DFT results

SevenNet-0 (machine-learned potential) predicts that BiZn2ScO6 (R3) has a G_Hill of 48.55 GPa, a VRH-averaged elastic modulus E of 131.2 GPa, an elastic stiffness c11 of 235.7 GPa, an elastic stiffness c12 of 130.9 GPa, an elastic stiffness c13 of 103.0 GPa and an elastic stiffness c33 of 194.8 GPa.
vdW-DF3-opt1 predicts that hcp Al (P63/mmc) (+0.8% uniaxial strain along [0001]) has a lowest zone-center optical phonon frequency (negative if imaginary) of 129.4 cm⁻¹.